Computed values

Formula; Symmetry; System; Functional; Remark; Substitutional energy [eV]
RuMgBa2O6; Fm-3m, no. 225; Mn at the Ru position (MnRu), 1 in 4; r2SCAN+rVV10; not the ground state; -0.78
Ta2Ni2GeSi; Pmc21; Al substituting for Si, 1 in 4; PET-OMat-S (machine-learned potential); -; 1.10
SnSi2As4; P-42m, no. 111; Al at the Sn position (AlSn), 1 in 4; HSE; doubtful: it includes the strain energy of another functional's geometry; -0.28
CrMo2TaN2; P4mm, no. 99; Pb at the Ta position (PbTa), 1 in 4; MS0; doubtful: it includes the strain energy of another functional's geometry; 6.55
Ga3ZnAu4Ba2; C222, no. 21; Pb at the Ga position (PbGa) (4-fold site), 1 in 9; HSE; -; 0.16
pyrochlore Nb2Ca2O7; -; Cr at the Nb position (CrNb), 1 in 8; GAM; doubtful: it includes the strain energy of another functional's geometry; 4.39
LuB2C; Pbam, no. 55; Ge at the C position (GeC), 1 in 8; PET-MAD-S 1.6 (machine-learned potential); -; 3.20
Ti5Sn3; P63/mcm; Pb substituting for Ti (8-fold site), 1 in 20; r²SCAN; -; 3.23
Ga2InScO6; Cm, no. 8; N at the O position (NO) (next to 3 Ga), 1 in 18; GGA-PBEsol; -; 4.48
Al2NiRu2Ti; P4mm, no. 99; Sn at the Al position (SnAl) (next to 5 Al, 4 Ni, 4 Ru and 1 Ti), 1 in 8; PET-MAD-S 1.6 (machine-learned potential); -; 1.29
RhHf2; Fd-3m, no. 227; Zr at the Hf position (ZrHf) (6-fold site), 1 in 16; GGA-PBEsol; -; 0.09
Pt5Se8Te2; P-1; Sb substituting for Se (site 1 of 4), 1 in 16; SevenNet-l3i5 (machine-learned potential); doubtful: it includes the strain energy of another functional's geometry; 0.15
SnInMg14; P4/mmm, no. 123; Ga at the Mg position (GaMg) (site 2 of 5), 1 in 28; r²SCAN; -; -0.30
Co2YGe2; Cmme, no. 67; Zn at the Co position (ZnCo) (5-fold site), 1 in 12; r²SCAN; -; 0.05
Ga4Zn3NiSr2; C222, no. 21; Pb at the Ga position (PbGa) (site 1 of 3), 1 in 12; WC; doubtful: it includes the strain energy of another functional's geometry; 0.57
RuNb2B2; P4/mnc, no. 128; C at the B position (CB), 1 in 16; r2SCAN+SOC; doubtful: it includes the strain energy of another functional's geometry; 1.42
Al3Ni2Pt; Pmmm, no. 47; Ga at the Al position (GaAl) (next to 6 Al, 6 Ni and 2 Pt), 1 in 12; r2SCAN+SOC; doubtful: it includes the strain energy of another functional's geometry; 0.73
β-Co; -; Ca on a lattice site (CaCo), 1 in 27; GGA-PBEsol; -; 2.62
InPtSr; P31m, no. 157; Pb at the In position (PbIn), 1 in 9; GGA-PBEsol; -; 0.23
Mg3Ag2Ga9; C2/m; In substituting for Ag, 1 in 4; HSE; -; 0.79
V9Se8; P1, no. 1; Bi at the Se position (Bi_{Se}) (site 2 of 8), 1 in 16; GGA-PBEsol; -; 2.33
Sc4PdGa3; Pmm2; Nb substituting for Sc (next to 7 Ga), 1 in 16; PET-MAD-S 1.6 (machine-learned potential); -; 0.90
InAl5P4Sb2; P3m1; Ga substituting for Al (site 1 of 5), 1 in 15; r2SCAN+SOC; -; 0.48
MgAl2TiO6; R3; H substituting for O (site 1 of 2), 1 in 24; MACE-MPA-0+D3(BJ) (machine-learned potential); -; 4.59